Simulation summary

formula & space group & case & functional & remark & width-normalized ballistic conductance [G₀/nm] & area-normalized ballistic conductance [×10¹⁵ S/m²] & ballistic G/A as a fraction of the bulk value & bulk-normalized conductivity (CRTA, same τ as bulk) \\
\hline
CoAl & Pm-3m & free-standing 0.41 nm thick (111) film, 5 atomic layers, both faces Al-terminated, 300 K, current along [1-21] & r2SCAN on rescaled PBEsol geometries & not checked against measurements & 5.10 & 0.971 & 2.51 & 1.43 \\